DFT results

[HSE] orthorhombic Ag2CdGeSe4 (Pna2_1): theoretical smallest direct gap = 1.23 eV
[r²SCAN] cubic CoBe2 (Fd-3m), (111)-oriented surface: specific surface energy = 2.62 J/m²
[r²SCAN] rock-salt ScSe (Fm-3m): relative width of the superconducting gap distribution on the Fermi surface in r2SCAN, with any spin-orbit coupling correction = 62 %, clean-limit London penetration depth (r2SCAN, with any spin-orbit correction) = 51 nm, clean-limit coherence length (r2SCAN, with any SOC correction) = 31 nm, ω_log = 8.0 meV
[Boltzmann equation in r2SCAN, with Y's mass set to 45] monoclinic ordered Y2Se0.5S2.5 (C2/m), temperature: 300, mass of: Y, mass: 45.0: relative coherence contribution to the lattice thermal conductivity at 300 K (BTE, r2SCAN, one element's mass changed) = 3.89 %, four-phonon contribution to the total scattering rate of heat-carrying phonons at 300 K with one element's mass modified (BTE, r2SCAN) = 6.9 %, phonon mean free path at 50% cumulative lattice thermal conductivity at 300 K (BTE, r2SCAN, one element's mass changed) = 21.3 nm, a-axis lattice thermal conductivity κ_lat at 300 K with mass substitution on one element (r2SCAN, phonon BTE) = 4.32 W m⁻¹ K⁻¹, b-axis lattice thermal conductivity at 300 K (BTE, r2SCAN) with the atomic mass of one element changed = 8.41 W m⁻¹ K⁻¹, r²SCAN Boltzmann transport lattice thermal conductivity κ_lat along c at 300 K with an artificial mass for one element = 2.60 W m⁻¹ K⁻¹
[HSE] trigonal BiScTeO6 (P-31c): theoretical VBM–CBM gap = 3.45 eV
[r2SCAN+rVV10] K3In4Bi4 (Immm): net magnetic moment μ = 0.00 Bohr magnetons per atom
[r2SCAN+rVV10] cubic BiNiTe (P2_13), (210)-oriented surface, no spin: work function Φ = 4.51 eV
[r²SCAN] monoclinic CaCoSi2 (P2_1/m): density ρ = 3.93 g/cm3, energy relative to competing phases = 17 meV atom⁻¹, cohesive energy E_c = 4.56 eV atom⁻¹, DOS(E_F) = 0.31 per eV per atom
[r²SCAN] tetragonal CaAg4Al8 (I4/mmm), (111)-oriented surface: specific surface energy = 0.95 J/m²
[anisotropic Eliashberg theory in r2SCAN] tetragonal Ag3Cd (I4/mmm): Tc within anisotropic Migdal-Eliashberg theory at the r2SCAN level = 0.0 K
[AMSET without the carriers' screening of phonons (r2SCAN's bands fitted to HSE06's, with spin-orbit coupling)] tetragonal ordered HgGe0.5Si0.5P2 (I-4): polar optical phonon (POP) fraction of intrinsic hole scattering at 300 K = 98 %, p-type power factor anisotropy at 300 K (AMSET, best-axis peak over worst-axis value at the same doping) = 1.0, peak thermoelectric power factor (PF) for holes along the most favorable axis calculated with AMSET at 300 K = 15.5 μW/(cm K²), hole conductivity σ_p from AMSET (10¹⁹ holes/cm³, 300 K) = 171 S/cm, μ_p from AMSET at 300 K and 10¹⁹ holes/cm³ = 107 cm² V⁻¹ s⁻¹
[r2SCAN+rVV10] monoclinic Ti8C3N4 (C2/m): formation energy = -1.56 eV atom⁻¹
[r2SCAN+rVV10] tetragonal calcium selenogallate (CaGa2Se4) (I-4): formation energy = -1.12 eV atom⁻¹
[r2SCAN+rVV10, from the Fermi surface] Rb2HgAsBr6 (Fm-3m): directionally averaged Drude plasma energy = 2.81 eV
[r²SCAN] rhombohedral Ca3MgTe4 (R-3m), temperature: 300: lattice thermal conductivity along the c axis at 300 K (BTE, r2SCAN) = 3.62 W m⁻¹ K⁻¹
[r²SCAN] tetragonal BaY2PdO5 (P4/mbm): mean sound velocity (Debye average) = 3.58 km s⁻¹, longitudinal sound velocity along the fastest direction = 6.68 km s⁻¹, minimum sound velocity over all directions = 2.68 km s⁻¹, acoustic impedance Z (polycrystal) = 39.9 MRayl, minimum lattice thermal conductivity at 300 K (Cahill model) = 1.03 W m⁻¹ K⁻¹